bare (110) face of tungsten, reaction Mo(PhEt)2 → C16H19Mo* + H* (by C-H scission; Mo(PhEt)2 = bis(ethylbenzene)molybdenum) at a full inhibitor layer of ethanol (bound by EtOH → C2H5O* + ½ H2; 6.7 per nm²), supercell area 1.48 nm², p_gas = 10 Pa | transition-state theory on optB88-vdW//r2SCAN+rVV10 (remark: not checked against measurements; an unconfirmed saddle; with estimated vibrations) | Arrhenius activation energy of the reaction from the adsorbed state (250 °C) 2.30 eV | log10 of the rate constant of the reaction from the adsorbed state in s⁻¹ (250 °C) -10.5 | log10 of the reverse rate constant in s⁻¹ (250 °C) 4.8 | log10 of the reaction probability per collision (250 °C) -20.9
clean TiN(100), reaction [C4H9S]* + Mo(PhEt)2 → [C4H9S]Mo(PhEt)* + PhEt (Mo(PhEt)2 = bis(ethylbenzene)molybdenum) at a full inhibitor layer of butanethiol (bound by BuSH → C4H9S* + ½ H2; 5.6 per nm²), less one molecule per cell,, supercell area 1.78 nm², p_gas = 10 Pa | transition-state theory on rev-vdW-DF2//r2SCAN+rVV10 (remark: not checked against measurements; from a constrained structure, not a true saddle; its electronic state is in doubt; the reference layer relaxed to a lower form; with estimated vibrations) | Arrhenius activation energy of the reaction from the adsorbed state (250 °C) 3.62 eV | log10 of the rate constant of the reaction from the adsorbed state in s⁻¹ (250 °C) -22.1
methylated amorphous SiO2 (a model of SiOCH), with 2.8 Si-CH3 and 1.4 OH per nm², reaction O-H* + Hf(NO3)4 → O-Hf(NO3)3* + HNO3, 1.45 nm² cell, gas at 10 Pa | transition-state theory on ωB97M-V//r2SCAN+rVV10 (remark: r2SCAN+rVV10 missed its lab check on sticking probabilities; one patch of a glass that a learned potential made; the saddle covers only an earlier part of the step; the slab may have a lower form) | Arrhenius activation energy of the reaction from the adsorbed state (250 °C) 0.43 eV | log10 of the rate constant of the reaction from the adsorbed state in s⁻¹ (250 °C) 8.4 | log10 of the reaction probability per collision (250 °C) -1.2
non-crystalline Al2O3 with 7.2 surface OH groups per square nanometer, reaction [C6H13S]* + Mo(CO)6 → [C6H13S]Mo(CO)5* + CO at a full inhibitor layer of hexanethiol (bound by HexSH + OH* → C6H13S* + H2O; 4.5 per nm²), less one molecule per cell,, supercell area 1.11 nm², p_gas = 10 Pa | transition-state theory on r2SCAN+rVV10 (remark: not checked against measurements; one patch of a glass that a learned potential made; the slab has a lower form; with estimated vibrations) | Arrhenius activation energy of the reaction from the adsorbed state (250 °C) 2.42 eV | log10 of the prefactor of the reaction from the adsorbed state in s⁻¹ (250 °C) 12.3 | log10 of the rate constant of the reaction from the adsorbed state in s⁻¹ (250 °C) -11.0 | log10 of the reverse rate constant in s⁻¹ (250 °C) 3.8 | log10 of the reaction probability per collision (250 °C) -23.3
non-crystalline HfO2 with 6.7 surface OH groups per square nanometer, reaction O-H* + HfCp(NMe2)3 → O-Hf(C5H5)(NMe2)2* + HNMe2 (HfCp(NMe2)3 = (cyclopentadienyl)tris(dimethylamido)hafnium) at a full inhibitor layer of methanesulfonic acid (bound by MeSO3H + OH* → CH3SO3* + H2O; 4.2 per nm²), less one molecule per cell,, supercell area 1.19 nm², p_gas = 10 Pa | transition-state theory on HSE06-D3(BJ)//r2SCAN+rVV10 (remark: not checked against measurements; a spectator ligand has slipped on or left its metal; an unconfirmed saddle; one patch of a glass that a learned potential made; the reference layer relaxed to a lower form; with estimated vibrations) | Arrhenius activation energy of the reaction from the adsorbed state (250 °C) 1.63 eV | log10 of the rate constant of the reaction from the adsorbed state in s⁻¹ (250 °C) -7.6 | log10 of the reaction probability per collision (250 °C) -18.9
amorphous Si3N4 with 4.3 NH2 and 4.3 NH per nm², reaction N-H* + MoO2Cl2 → N-MoO2Cl* + HCl at a full inhibitor layer of methanesulfonic acid (bound by MeSO3H + NH2* → CH3SO3* + NH3; 3.4 per nm²), less one molecule per cell,, 1.16 nm² cell, gas at 10 Pa | transition-state theory on rev-vdW-DF2//r2SCAN+rVV10 (remark: not checked against measurements; its edge-sharing tetrahedra may be unusually reactive; one patch of a glass that a learned potential made; the slab has a lower form; with estimated vibrations) | Arrhenius activation energy of the reaction from the adsorbed state (400 °C) 1.53 eV | log10 of the rate constant of the reaction from the adsorbed state in s⁻¹ (400 °C) 1.7 | log10 of the reverse rate constant in s⁻¹ (400 °C) 7.9 | log10 of the reaction probability per collision (400 °C) -9.6
bare Ru(0001), reaction Hf(NMe2)4 → C8H23HfN4* + H* (by C-H scission; Hf(NMe2)4 = tetrakis(dimethylamido)hafnium) at a full inhibitor layer of 3-hexyne (bound by hexyne → C6H9* + ½ H2; 3.2 per nm²), less one molecule per cell,, 1.57 nm² cell, gas at 10 Pa | transition-state theory on rev-vdW-DF2//r2SCAN+rVV10 (remark: not checked against measurements; with estimated vibrations) | Arrhenius activation energy of the reaction from the adsorbed state (250 °C) 0.83 eV | log10 of the rate constant of the reaction from the adsorbed state in s⁻¹ (250 °C) 0.6 | log10 of the reverse rate constant in s⁻¹ (250 °C) 8.5 | log10 of the reaction probability per collision (250 °C) -14.1
Cu2O(100) with 5.6 bridging OH per nm² (a model of copper's native oxide), reaction [C6H6N]* + MoCl5 → Cl* + [C6H6N]MoCl4 at a full inhibitor layer of aniline (bound by aniline + OH* → C6H6N* + H2O; 4.2 per nm²), 1.43 nm² cell, gas at 10 Pa | transition-state theory on optB88-vdW//r2SCAN+rVV10 (remark: not checked against measurements; a surface atom is drawn up, over an unknown barrier; from a constrained structure, not a true saddle; its electronic state is in doubt; the adsorbed precursor is ionized, so this holds only at about one per cell; with estimated vibrations) | Arrhenius activation energy of the reaction from the adsorbed state (400 °C) 2.29 eV | log10 of the rate constant of the reaction from the adsorbed state in s⁻¹ (400 °C) -4.3
non-crystalline TiO2 with 4.1 surface OH groups per square nanometer, reaction O-H* + HfCl4 → O-HfCl3* + HCl at a full inhibitor layer of butanethiol (bound by BuSH + OH* → C4H9S* + H2O; 2.7 per nm²), supercell area 1.46 nm², p_gas = 10 Pa | transition-state theory on ωB97M-V//r2SCAN+rVV10 (remark: not checked against measurements; an unconfirmed saddle; one patch of a glass that a learned potential made; with estimated vibrations) | Arrhenius activation energy of the reaction from the adsorbed state (250 °C) 1.17 eV | log10 of the rate constant of the reaction from the adsorbed state in s⁻¹ (250 °C) 1.9 | log10 of the reverse rate constant in s⁻¹ (250 °C) 11.7 | log10 of the reaction probability per collision (250 °C) 0.0
bare (110) face of molybdenum, reaction pyridine → C5H4N* + H* (by C-H scission), supercell area 1.12 nm², p_gas = 10 Pa | transition-state theory on r2SCAN+rVV10 (remark: this method missed its lab check on sticking probabilities) | Arrhenius activation energy of the reaction from the adsorbed state (250 °C) 0.71 eV | log10 of the prefactor of the reaction from the adsorbed state in s⁻¹ (250 °C) 13.4 | log10 of the rate constant of the reaction from the adsorbed state in s⁻¹ (250 °C) 6.6 | log10 of the reverse rate constant in s⁻¹ (250 °C) 4.5 | log10 of the reaction probability per collision (250 °C) 0.0
bare (111) face of copper, reaction HfCp(NMe2)3 → C11H22HfN3* + H* (by C-H scission; HfCp(NMe2)3 = (cyclopentadienyl)tris(dimethylamido)hafnium) at a full inhibitor layer of methanethiol (bound by MeSH → CH3S* + ½ H2; 6.1 per nm²), less one molecule per cell,, supercell area 1.48 nm², p_gas = 10 Pa | transition-state theory on optB88-vdW//r2SCAN+rVV10 (remark: not checked against measurements; an unconfirmed saddle; the inhibitors move aside, over an unknown barrier; with estimated vibrations) | Arrhenius activation energy of the reaction from the adsorbed state (250 °C) 0.89 eV | log10 of the rate constant of the reaction from the adsorbed state in s⁻¹ (250 °C) 4.2 | log10 of the reaction probability per collision (250 °C) -5.7
hydrogen-terminated silicon (110) surface with one H atom on each topmost Si, reaction Si-H* + SiCl4 → Si-Cl* + SiHCl3, supercell area 1.25 nm², p_gas = 10 Pa | transition-state theory on rev-vdW-DF2//r2SCAN+rVV10 (remark: this method missed its lab check on sticking probabilities) | Arrhenius activation energy of the reaction from the adsorbed state (250 °C) 1.81 eV | log10 of the rate constant of the reaction from the adsorbed state in s⁻¹ (250 °C) -5.5 | log10 of the reverse rate constant in s⁻¹ (250 °C) -6.8 | log10 of the reaction probability per collision (250 °C) -19.3